Relaxed structures from a DFT study of interstitial O near the interface of amorphous ZrO2 on amorphous Al2O3

They can include metastable forms and reference structures, such as a clean host or a free molecule. Learned potentials proposed many of the starting structures, and made any amorphous part.

A periodic cell (Al52O159Zr40, charge +1, net moment 1 μB), relaxed in r2SCAN:
251
Lattice="11 0 0 0 11 0 0 0 23.5601" pbc="T T T"
O 0.722 4.514 0.106
Zr 0.03 6.544 0.177
Zr 1.121 9.477 0.298
Zr 4.619 2.241 0.432
O 2.321 0.148 0.492
O 9.607 3.093 0.508
O 3.849 5.363 0.483
O 6.979 7.171 0.535
Zr 8.107 1.799 0.79
O 9.902 8.186 0.984
Zr 7.935 8.866 1
Zr 4.424 9.995 1.027
O 1.391 7.635 1.43
O 4.325 7.736 1.421
O 8.524 10.918 1.37
O 0.847 1.929 1.619
O 7.457 4.926 1.587
O 6.238 9.774 1.756
Zr 5.406 5.742 1.902
O 4.309 1.025 1.989
O 4.999 3.631 2.037
O 10.197 5.764 2.079
Zr 10.997 3.785 2.152
O 0.59 9.954 2.244
O 6.937 1.609 2.561
Zr 2.022 0.594 2.739
O 3.19 9.813 2.652
Zr 10.635 8.173 2.918
O 1.659 4.303 3.001
O 8.479 8.956 3.073
Zr 2.967 7.863 3.224
Zr 8.35 5.339 3.377
O 3.949 6.088 3.361
O 6.681 6.674 3.367
Zr 7.425 10.772 3.366
Zr 5.177 2.324 3.606
O 9.543 3.587 3.625
O 1.198 7.054 3.927
O 3.261 1.598 4.093
O 6.996 3.938 4.223
O 9.017 0.701 4.26
O 9.446 6.981 4.321
O 0.96 0.741 4.462
O 6.097 9.614 4.454
Zr 2.724 4.863 4.562
O 4.456 3.85 4.737
O 10.975 9.054 4.817
Zr 7.496 7.946 4.863
Zr 8.358 2.514 5.067
O 3.438 8.362 5.11
O 6.465 1.509 5.189
Zr 10.392 10.827 5.543
O 1.74 3.356 5.609
O 7.583 6.009 5.722
O 8.559 9.532 5.727
Zr 0.136 7.155 5.758
Zr 2.336 1.392 5.967
Zr 5.9 4.753 5.986
O 1.712 5.856 6.085
Zr 4.791 9.441 6.111
O 4.178 0.411 6.243
O 10.066 1.987 6.317
O 4.244 5.921 6.423
O 10.233 5.428 6.462
O 6.46 8.287 6.614
O 7.78 3.526 6.739
O 1.318 10.844 6.777
O 4.927 3.26 7.197
Zr 0.717 4.136 7.198
Zr 5.791 1.385 7.405
O 1.047 8.039 7.363
O 7.81 0.777 7.622
Zr 8.487 5.356 7.623
Zr 2.933 6.876 7.607
Zr 7.856 9.533 7.647
O 9.948 10.446 7.596
O 1.594 2.355 7.907
O 3.728 8.743 7.932
O 5.838 10.325 7.912
O 6.441 5.328 7.996
O 8.913 7.535 7.957
Zr 9.53 1.62 8.276
Zr 0.732 9.82 8.416
O 10.019 3.767 8.461
O 1.594 5.445 8.496
O 3.952 0.993 8.809
Zr 5.143 4.196 9.022
O 6.184 2.385 9.234
O 4.101 6.058 9.366
O 0.003 0.759 9.536
Zr 4.321 10.075 9.477
O 8.48 9.523 9.648
Zr 2.256 1.768 9.747
O 8.599 5.584 9.68
O 3.263 3.635 9.778
O 2.18 10.413 9.806
Zr 9.385 7.527 9.997
O 0.072 8.688 10.037
O 5.83 8.521 10.11
O 8.952 2.213 10.188
O 2.321 7.421 10.303
Zr 2.181 5.319 10.428
O 0.867 3.712 10.629
O 5.811 10.998 10.64
Zr 9.641 4.085 10.651
Zr 4.476 7.318 10.991
O 5.672 4.059 11.078
O 10.704 6.073 11.086
Zr 5.671 1.919 11.154
Zr 7.252 9.716 11.21
O 3.741 1.594 11.428
O 3.71 9.164 11.428
Zr 10.186 0.89 11.489
Zr 1.597 9.034 11.492
O 8.3 7.867 11.651
O 1.317 1.426 11.75
O 8.186 0.419 11.986
O 3.328 5.93 12.157
O 10.254 2.806 12.337
O 8.265 4.583 12.284
Al 6.521 4.875 12.325
O 6.046 6.577 12.262
O 10.948 10.118 12.281
Al 0.989 3.16 12.351
Al 0.048 6.245 12.781
Al 2.779 1.181 12.885
O 6.468 2.137 13.018
O 1.229 7.513 13.016
Al 7.286 7.51 13.131
O 0.991 4.816 13.171
O 6.782 9.225 13.192
O 2.118 10.453 13.402
Al 8.096 1.299 13.594
O 2.303 2.831 13.557
Al 2.721 6.643 13.669
O 4.273 0.597 13.802
O 9.827 0.734 13.862
O 9.705 5.949 13.939
O 6.575 4.644 14.108
O 8.749 7.021 14.147
Al 0.319 10.651 14.062
Al 8.405 4.464 14.18
O 3.554 8.173 14.15
Al 5.612 1.496 14.434
Al 3.565 10.024 14.447
O 8.635 2.768 14.519
O 4.366 5.767 14.698
O 7.003 0.446 14.799
Al 1.636 4.029 14.826
Al 6.779 9.673 14.917
O 6.569 7.447 14.961
O 0.871 1.184 15.071
Al 10.262 2.112 15.079
O 2.233 5.799 15.248
Al 4.817 7.596 15.258
O 10.904 3.833 15.419
Al 5.426 4.494 15.413
O 10.816 9.613 15.402
O 5.093 9.519 15.53
O 5.231 2.718 15.667
O 8.195 9.183 15.849
O 8.427 5.157 15.949
Al 8.223 7.306 15.991
O 3.069 10.836 15.968
Al 2.172 1.34 16.239
O 2.446 3.179 16.179
O 9.687 1.223 16.506
O 9.975 7.064 16.478
Al 10.271 5.194 16.566
Al 9.307 10.421 16.551
Al 0.039 8.445 16.72
O 4.214 7.256 16.879
O 5.845 4.884 17.097
Al 2.382 6.286 17.053
Al 4.301 10.294 17.213
Al 5.547 2.32 17.443
O 1.625 7.92 17.359
Al 7.654 4.71 17.521
O 0.792 5.483 17.457
O 7.267 2.862 17.577
O 7.351 7.082 17.605
O 5.371 0.632 17.662
Al 8.561 1.683 17.747
O 8.018 0.02 17.783
O 10.335 9.699 17.824
O 2.476 1.54 17.944
Al 2.532 3.376 17.982
Al 5.609 7.549 17.971
O 9.605 4.411 18.093
O 3.204 5.137 18.146
O 5.474 9.258 18.158
O 2.934 10.08 18.408
O 4.414 3.112 18.61
Al 4.912 4.922 18.682
Al 6.764 10.319 18.779
Al 2.102 8.666 18.898
O 1.13 3.546 19.106
Al 0.144 5.064 19.173
O 9.175 2.06 19.326
O 7.62 5.127 19.268
O 5.313 6.548 19.346
Al 8.02 7 19.399
Al 10.653 10.378 19.428
Al 2.632 0.517 19.465
O 9.746 6.879 19.626
O 7.609 8.891 19.569
O 0.808 0.643 19.731
Al 8.808 3.84 19.776
O 0.662 8.999 19.864
O 1.111 6.237 20.175
O 3.037 7.915 20.163
O 6.664 0.431 20.253
Al 0.915 2.324 20.37
O 2.678 2.016 20.482
O 5.309 4.414 20.46
Al 3.923 3.205 20.613
Al 10.993 7.554 20.611
O 9.404 10.768 20.577
Al 8.238 1.264 20.685
O 10.252 4.239 20.727
O 3.707 10.655 20.76
O 7.793 3.017 21.005
Al 2.681 6.308 21.004
Al 5.781 6.075 21.126
O 7.28 7.02 21.113
Al 7.226 8.762 21.283
Al 3.953 8.907 21.343
Al 5.252 0.298 21.438
O 2.942 4.537 21.35
O 5.023 2.216 21.605
O 5.639 9.387 21.649
Al 6.354 3.449 21.823
O 4.381 6.944 21.881
O 0.401 2.405 22.087
O 0.086 8.067 22.315
Al 9.463 10.625 22.333
O 8.417 1.023 22.471
Al 10.328 3.859 22.541
O 6.445 5.069 22.519
O 8.323 9.293 22.561
O 2.018 6.4 22.725
O 9.4 5.503 22.927
O 3.141 8.89 23.028
O 0.022 10.947 23.038
Al 2.493 4.55 23.126
O 5.103 0.348 23.226
Al 1.257 1.535 23.449
O 2.748 2.777 23.429
O 6.55 2.724 23.496
Al 7.744 5.676 23.527
Al 3.522 7.086 23.502

A periodic cell (Al52O159Zr40), relaxed in r2SCAN:
251
Lattice="11 0 0 0 11 0 0 0 23.5601" pbc="T T T"
O 0.725 4.513 0.106
Zr 0.031 6.545 0.18
Zr 1.127 9.471 0.32
Zr 4.628 2.236 0.425
O 2.327 0.142 0.502
O 9.616 3.09 0.51
O 3.841 5.366 0.492
O 6.99 7.193 0.513
Zr 8.118 1.785 0.802
O 9.92 8.191 0.997
Zr 7.947 8.88 1.034
Zr 4.431 9.992 1.035
O 1.407 7.62 1.438
O 4.332 7.736 1.428
O 8.539 10.912 1.371
O 0.854 1.932 1.62
O 7.452 4.942 1.584
O 6.242 9.789 1.771
Zr 5.4 5.739 1.902
O 4.305 1.026 1.983
O 4.998 3.627 2.021
O 10.206 5.776 2.087
Zr 10.994 3.787 2.152
O 0.604 9.938 2.263
O 6.924 1.593 2.54
Zr 2.026 0.592 2.743
O 3.2 9.81 2.661
Zr 10.638 8.143 2.938
O 1.651 4.304 3.008
O 8.473 8.956 3.085
Zr 2.971 7.863 3.245
O 6.674 6.692 3.344
Zr 8.331 5.339 3.39
O 3.949 6.086 3.371
Zr 7.404 10.775 3.42
Zr 5.176 2.318 3.594
O 9.523 3.589 3.606
O 1.204 7.049 3.955
O 3.271 1.573 4.101
O 9.047 0.715 4.187
O 6.961 3.917 4.196
O 9.434 6.976 4.327
O 0.956 0.75 4.45
O 6.053 9.577 4.452
Zr 2.704 4.873 4.577
O 4.427 3.836 4.726
O 10.951 9.034 4.833
Zr 7.481 7.945 4.857
Zr 8.347 2.493 5.031
O 6.486 1.433 5.112
O 3.43 8.354 5.133
Zr 10.382 10.832 5.519
O 1.731 3.362 5.613
O 7.562 5.98 5.662
O 8.499 9.607 5.669
Zr 0.119 7.154 5.804
Zr 2.33 1.393 5.973
Zr 5.873 4.721 5.976
O 1.705 5.859 6.114
Zr 4.784 9.435 6.138
O 4.168 0.406 6.276
O 10.031 1.951 6.267
O 10.242 5.386 6.425
O 4.22 5.895 6.434
O 6.465 8.272 6.616
O 7.75 3.508 6.697
O 1.304 10.845 6.755
O 4.912 3.243 7.195
Zr 0.744 4.146 7.236
O 1.066 8.042 7.376
Zr 5.763 1.374 7.463
O 7.783 0.768 7.607
Zr 8.474 5.341 7.556
Zr 2.934 6.868 7.63
Zr 7.852 9.548 7.624
O 9.938 10.435 7.575
O 8.978 7.522 7.839
O 1.61 2.346 7.899
O 6.413 5.328 7.947
O 5.836 10.298 7.931
O 3.72 8.733 7.96
Zr 9.528 1.59 8.237
O 10.009 3.74 8.406
Zr 0.746 9.836 8.429
O 1.59 5.474 8.535
O 3.99 0.986 8.864
Zr 5.117 4.235 9.03
O 6.184 2.42 9.231
O 4.082 6.104 9.444
O 0.024 0.759 9.495
Zr 4.327 10.042 9.532
O 8.534 5.574 9.579
O 8.435 9.467 9.612
O 3.245 3.651 9.743
Zr 2.26 1.788 9.776
O 2.183 10.411 9.821
Zr 9.403 7.494 9.928
O 0.049 8.693 9.998
O 8.905 2.152 10.095
O 5.807 8.487 10.181
Zr 2.155 5.326 10.505
O 2.253 7.389 10.482
O 0.851 3.711 10.612
Zr 9.569 4.053 10.571
O 5.83 10.978 10.68
O 10.566 5.983 11.022
Zr 5.662 1.914 11.134
O 5.607 4.068 11.068
Zr 4.464 7.318 11.145
Zr 7.275 9.665 11.241
Zr 10.184 0.879 11.432
O 3.731 1.641 11.442
O 3.714 9.182 11.438
O 8.416 7.86 11.637
Zr 1.56 9.04 11.553
O 1.31 1.47 11.745
O 8.213 0.389 11.979
O 8.235 4.443 12.137
O 10.176 2.754 12.243
Al 0.884 3.197 12.346
Al 6.523 4.843 12.295
O 3.295 5.838 12.25
O 6.149 6.573 12.263
O 10.971 10.215 12.281
Al 10.547 6.136 12.787
Al 2.767 1.257 12.903
O 0.343 7.71 12.851
O 6.5 2.152 12.966
O 0.669 4.83 13.185
Al 7.519 7.372 13.156
O 6.964 9.133 13.229
O 1.69 7.86 13.377
O 2.16 10.535 13.409
Al 8.146 1.378 13.54
O 2.229 2.942 13.527
O 8.996 6.264 13.703
O 4.303 0.67 13.806
O 9.838 0.779 13.889
Al 2.984 6.541 13.877
O 6.597 4.596 14.063
O 3.827 8.205 14.074
Al 0.351 10.721 14.054
Al 8.365 4.552 14.184
Al 5.658 1.561 14.421
Al 3.65 10.038 14.407
O 8.67 2.846 14.497
O 4.465 5.878 14.748
O 7.068 0.518 14.762
Al 1.549 4.097 14.831
O 6.823 7.318 14.946
Al 6.901 9.757 14.884
O 0.89 1.228 15.076
Al 10.255 2.143 15.108
O 2.019 5.815 15.245
Al 5.026 7.569 15.243
Al 5.435 4.592 15.365
O 10.851 9.684 15.402
O 10.861 3.855 15.49
O 5.254 9.549 15.529
O 5.242 2.798 15.626
O 8.268 9.197 15.85
O 3.121 10.813 15.943
O 8.434 5.205 15.996
Al 8.238 7.328 16.101
Al 2.221 1.339 16.215
O 2.415 3.197 16.162
O 10.01 7.085 16.358
O 9.695 1.248 16.531
Al 9.371 10.444 16.546
Al 10.251 5.19 16.611
Al 0.084 8.467 16.66
O 4.356 7.391 16.872
Al 2.262 6.242 16.989
O 5.874 4.894 17.098
Al 4.382 10.294 17.184
O 1.649 7.919 17.323
Al 5.526 2.385 17.392
Al 7.658 4.672 17.541
O 0.717 5.518 17.549
O 5.336 0.713 17.568
O 7.266 2.855 17.588
O 7.385 7.159 17.683
O 8.056 0.002 17.806
Al 8.555 1.679 17.767
O 10.371 9.683 17.817
O 2.479 1.544 17.927
Al 2.526 3.384 17.957
Al 5.643 7.628 18.026
O 9.581 4.374 18.115
O 3.189 5.18 18.075
O 5.543 9.339 18.248
O 2.983 10.072 18.383
O 4.386 3.159 18.591
Al 4.889 4.975 18.639
Al 2.147 8.656 18.863
Al 6.889 10.276 18.869
O 1.149 3.55 19.127
Al 0.139 5.063 19.23
O 9.179 2.056 19.343
O 7.63 5.134 19.283
Al 2.67 0.508 19.433
O 5.318 6.572 19.362
Al 8.049 6.979 19.449
Al 10.688 10.364 19.424
O 9.777 6.851 19.646
O 0.844 0.627 19.724
O 7.693 8.871 19.66
Al 8.812 3.836 19.786
O 0.7 8.983 19.844
O 1.128 6.225 20.216
O 3.053 7.912 20.16
O 6.702 0.43 20.276
Al 0.958 2.302 20.368
O 5.326 4.418 20.437
O 2.715 2.001 20.468
Al 3.946 3.21 20.581
Al 0.027 7.558 20.616
O 9.447 10.769 20.583
Al 8.27 1.269 20.709
O 10.247 4.248 20.743
O 3.729 10.647 20.753
O 7.813 3.021 21.029
Al 2.701 6.31 21.016
Al 5.774 6.061 21.129
O 7.29 6.986 21.152
Al 3.962 8.906 21.343
Al 5.266 0.294 21.435
O 2.967 4.534 21.351
Al 7.24 8.722 21.353
O 5.038 2.215 21.588
O 5.653 9.375 21.659
Al 6.361 3.444 21.825
O 4.383 6.94 21.893
O 0.419 2.402 22.079
O 0.095 8.078 22.319
Al 9.488 10.615 22.339
O 8.447 1.016 22.481
Al 10.334 3.854 22.546
O 6.422 5.057 22.538
O 8.35 9.29 22.588
O 2.021 6.398 22.731
O 9.4 5.503 22.938
O 3.146 8.888 23.032
O 0.04 10.949 23.05
Al 2.498 4.546 23.123
O 5.102 0.341 23.22
O 2.754 2.773 23.427
Al 1.263 1.529 23.452
O 6.562 2.704 23.49
Al 7.737 5.688 23.52
Al 3.515 7.089 23.516

A periodic cell (Al52O159Zr40, charge -1, net moment 1 μB), relaxed in r2SCAN:
251
Lattice="11 0 0 0 11 0 0 0 23.5601" pbc="T T T"
Al 3.299 7.085 0.058
O 0.736 4.47 0.161
Zr 0.035 6.516 0.156
Zr 4.644 2.184 0.4
Zr 1.114 9.424 0.354
O 2.316 0.117 0.523
O 9.623 3.055 0.533
O 3.734 5.36 0.531
O 7.116 7.222 0.486
Zr 8.149 1.74 0.798
O 10.118 8.245 1.031
Zr 8.069 8.882 1.033
Zr 4.525 9.916 1.031
O 1.663 7.496 1.291
O 4.394 7.691 1.41
O 8.636 10.889 1.373
O 0.901 1.931 1.64
O 7.436 4.953 1.594
O 6.347 9.768 1.74
Zr 5.343 5.727 1.906
O 4.36 0.993 1.964
O 5.008 3.608 1.988
O 10.272 5.824 2.107
Zr 0.069 3.786 2.209
O 0.767 9.793 2.355
O 6.967 1.553 2.537
Zr 2.123 0.546 2.694
O 3.328 9.79 2.656
Zr 10.662 8.015 3.053
O 8.55 8.877 3.084
Zr 2.983 7.844 3.25
O 1.568 4.2 3.351
Zr 8.311 5.303 3.399
O 3.918 6.045 3.398
O 6.647 6.665 3.382
Zr 7.498 10.744 3.473
Zr 5.255 2.344 3.57
O 9.532 3.596 3.574
O 9.184 0.754 4.048
O 3.33 1.588 4.042
O 1.256 7.017 4.018
O 6.969 3.876 4.178
O 1.052 0.734 4.414
O 9.446 6.902 4.382
O 6.089 9.495 4.389
O 4.465 3.851 4.703
Zr 2.744 4.921 4.806
Zr 7.522 7.917 4.84
O 10.898 8.953 4.932
Zr 8.425 2.469 5.01
O 6.617 1.353 5.093
O 3.501 8.377 5.088
Zr 10.44 10.859 5.438
O 8.425 9.798 5.518
O 7.616 5.944 5.657
Zr 2.456 1.354 5.869
Zr 5.909 4.742 5.974
O 2.031 3.344 6.066
Zr 0.045 7.121 6.05
Zr 4.852 9.427 6.088
O 4.269 0.4 6.181
O 10.007 1.853 6.245
O 10.39 5.186 6.434
O 1.75 5.903 6.35
O 4.239 5.849 6.531
O 6.59 8.296 6.621
O 7.843 3.49 6.664
O 1.375 10.903 6.757
O 5.059 3.211 7.101
O 1.175 8.144 7.402
O 9.967 10.394 7.448
Zr 5.873 1.407 7.45
Zr 8.572 5.291 7.535
Zr 7.891 9.716 7.522
Zr 0.884 4.206 7.607
O 9.364 7.41 7.61
O 7.876 0.829 7.737
O 6.507 5.263 7.949
Zr 2.946 6.926 7.861
O 3.833 8.777 7.881
O 5.894 10.337 7.889
Zr 9.714 1.668 8.305
O 0.946 2.199 8.262
Zr 0.705 9.876 8.373
O 9.974 3.859 8.503
O 4.006 0.993 8.733
O 1.378 5.782 8.813
O 3.118 3.612 9.008
Zr 5.071 4.27 8.966
O 6.207 2.471 9.239
O 4.268 6.138 9.423
O 8.361 9.344 9.493
Zr 4.321 10.043 9.476
O 8.593 5.703 9.582
O 10.638 0.39 9.651
Zr 2.407 1.9 9.675
O 2.179 10.533 9.727
Zr 9.39 7.57 9.915
O 0.119 8.611 9.983
O 2.529 7.712 10.07
O 9.012 2.301 10.183
O 5.78 8.573 10.191
O 5.787 0.034 10.607
O 0.916 4.064 10.669
Zr 9.586 4.207 10.686
Zr 1.518 6.066 10.881
Zr 5.768 1.95 11.133
O 5.484 4.094 11.066
Zr 4.453 7.317 11.091
Zr 7.242 9.711 11.187
O 10.434 6.191 11.319
O 3.788 1.8 11.393
Zr 1.611 9.335 11.431
Zr 10.124 1.029 11.511
O 3.713 9.285 11.519
O 1.33 1.613 11.616
O 8.379 7.961 11.63
O 8.085 0.517 11.937
O 8.145 4.496 12.167
O 3.116 6.181 12.249
O 6.112 6.595 12.247
O 10.283 2.971 12.327
Al 0.987 3.397 12.305
Al 6.42 4.86 12.301
O 10.916 10.251 12.26
O 1.105 7.618 12.412
Al 2.76 1.348 12.819
O 6.418 2.218 13.039
Al 7.461 7.427 13.129
O 0.868 5.095 13.203
Al 10.694 6.57 13.2
O 6.878 9.179 13.169
O 2.074 10.587 13.333
O 2.245 2.99 13.514
Al 8.036 1.4 13.58
O 4.203 0.687 13.78
O 9.781 0.862 13.79
O 8.946 6.413 13.762
Al 2.226 6.851 13.795
Al 0.271 10.776 14.014
Al 8.334 4.608 14.142
O 6.548 4.654 14.074
O 3.369 8.212 14.227
Al 5.561 1.536 14.436
Al 3.512 10.061 14.387
O 8.606 2.886 14.472
O 6.965 0.478 14.746
O 4.488 5.813 14.697
O 0.597 7.212 14.682
Al 1.632 4.097 14.854
O 6.661 7.391 14.928
Al 6.795 9.698 14.867
O 0.826 1.254 15.044
Al 10.209 2.204 15.052
Al 4.793 7.573 15.188
O 2.452 5.695 15.272
O 10.73 9.705 15.296
O 10.869 3.922 15.383
Al 5.444 4.537 15.413
O 5.095 9.499 15.424
O 5.192 2.777 15.64
O 8.188 9.184 15.822
O 3.014 10.808 15.929
O 8.386 5.166 15.963
Al 8.12 7.34 16.107
Al 2.123 1.317 16.238
O 2.385 3.144 16.184
Al 0.175 8.196 16.171
O 9.612 1.235 16.432
O 9.83 7.074 16.532
Al 9.392 10.372 16.528
Al 10.235 5.236 16.577
O 4.238 7.285 16.865
Al 2.408 6.265 17.025
O 5.854 4.847 17.124
O 1.634 7.892 17.244
Al 4.28 10.283 17.171
Al 5.509 2.342 17.395
O 0.781 5.485 17.434
O 5.285 0.672 17.479
O 7.248 2.808 17.544
Al 7.657 4.618 17.513
Al 8.523 1.615 17.724
O 7.272 7.125 17.675
O 10.448 9.751 17.754
O 8.024 10.948 17.787
O 2.454 1.509 17.943
Al 2.526 3.348 17.976
Al 5.547 7.574 18.014
O 9.611 4.379 18.086
O 3.208 5.116 18.139
O 5.495 9.3 18.159
O 2.926 10.046 18.38
O 4.405 3.096 18.626
Al 4.916 4.913 18.693
Al 2.031 8.635 18.807
Al 6.86 10.207 18.839
O 1.132 3.519 19.105
Al 0.146 5.036 19.148
O 7.614 5.077 19.243
O 9.134 2.039 19.297
O 5.275 6.539 19.38
Al 7.989 6.934 19.43
Al 10.666 10.354 19.362
Al 2.627 0.47 19.457
O 9.71 6.798 19.672
O 7.632 8.816 19.657
O 0.816 0.615 19.759
Al 8.82 3.809 19.777
O 0.641 8.963 19.85
O 1.108 6.212 20.122
O 3.006 7.9 20.105
O 6.668 0.388 20.238
Al 0.939 2.298 20.38
O 2.698 1.977 20.475
O 5.334 4.389 20.473
O 9.419 10.756 20.535
Al 3.947 3.164 20.591
Al 10.984 7.519 20.585
Al 8.242 1.237 20.677
O 10.263 4.184 20.739
O 3.711 10.607 20.746
O 7.807 3.001 21.022
Al 2.673 6.287 20.964
Al 5.703 6.052 21.187
O 7.245 6.93 21.151
O 2.958 4.499 21.316
Al 3.92 8.844 21.343
Al 5.253 0.237 21.418
Al 7.226 8.669 21.369
O 5.046 2.177 21.591
O 5.629 9.319 21.652
Al 6.365 3.425 21.839
O 4.292 6.92 21.909
O 0.426 2.382 22.102
O 0.056 8.02 22.294
Al 9.51 10.596 22.284
O 8.447 0.983 22.456
Al 10.331 3.812 22.568
O 6.372 5.038 22.593
O 1.939 6.316 22.637
O 8.385 9.26 22.557
O 9.402 5.452 22.947
O 3.102 8.873 23.03
O 0.046 10.913 23.046
Al 2.483 4.509 23.088
O 5.112 0.292 23.2
O 2.771 2.738 23.404
Al 1.267 1.502 23.463
O 6.579 2.666 23.489
Al 7.735 5.667 23.525
